Computed values

According to DFT-r2SCAN, Co at a Σ = 5 (001) twist boundary in fcc Rh (areal solute density 1/0.72 nm⁻²) (remark: this method missed its lab check) has a solute segregation energy to the lowest-energy site from a substitutional site in bulk Rh (negative if bound) of -0.15 eV.